tetragonal AgCuAl2Se4 (I-42m, tetragonal) by r²SCAN -> formation energy -0.72 eV/atom
orthorhombic In4GaPAs4 (Imm2, orthorhombic), under uniaxial strain of -0.8% in the [010] direction by PBEsol -> lowest optical phonon at the zone centre (negative if imaginary) 42.03 cm⁻¹